First-principles data

According to rSCAN, β-Zn2V2O7 in C2/m (-2.4% uniaxial strain along [100]) (remark: doubtful) has a hole mass (harmonic mean over directions) of 2.736 m_e. According to DFT-PBE, BaBiNaO$_6$Zr in P4/nmm, No. 129 ([110] axis strained by -1.5%, remaining dimensions unchanged) (remark: doubtful) has a hole mass (harmonic mean over directions) of 1.454 m_e. According to GLLB-SC, Ga$_3$InN$_4$ in Cm, No. 8 has a hole mass (harmonic mean over directions) of 0.393 m_e. At the DFT-r2SCAN level, O$_5$Pb$_2$Te in C2/m, No. 12 shows a hole mass (harmonic mean over directions) of 1.480 m_e.